Calculated properties

Task: estimate the r2SCAN result for Hf2TiRu3Fe3Ge3 (space group Imm2).
Answer: mean bond length at the Hf site for 8-fold coordination 2.633 angstrom